First-principles data

## MoRh2Ga (I4/mmm)
r2SCAN results
D(E) averaged from about 0.4 eV below to about 0.4 eV above EF: 0.756 states/eV per atom

## Zn2SeS (P4/nmm), 2 + 2 superlattice
PBEsol results
D(E) averaged from about 0.4 eV below to about 0.4 eV above EF: 0.266 states/eV per atom

## Cu6TiIn (Pmm2), 1 + 1 superlattice
LDA results
D(E) averaged from about 0.4 eV below to about 0.4 eV above EF: 0.525 states/eV per atom

## MgY3Al2 (P4/mmm)
HISS results
D(E) averaged from about 0.4 eV below to about 0.4 eV above EF: 0.398 states/eV per atom

## USbSe (P4/nmm, No. 129)
LDA results
D(E) averaged from about 0.4 eV below to about 0.4 eV above EF: 2.021 states/eV per atom
spin polarization around the Fermi energy: 82.03 %
maximum local spin moment: 2.181 μ_B
measured: ordered moment = 1.5 μB (ZrSiS type, for U)

## MgCoPtSi2 (Amm2, No. 38), periodic 2/2 multilayer
r2SCAN results
D(E) averaged from about 0.4 eV below to about 0.4 eV above EF: 0.457 states/eV per atom

## WNiRh (Amm2, No. 38), periodic 1/1 multilayer
WC results
D(E) averaged from about 0.4 eV below to about 0.4 eV above EF: 0.702 states/eV per atom

## TaVSi4 (P4/nmm, No. 129), periodic 2/2 multilayer
r2SCAN results
D(E) averaged from about 0.4 eV below to about 0.4 eV above EF: 0.340 states/eV per atom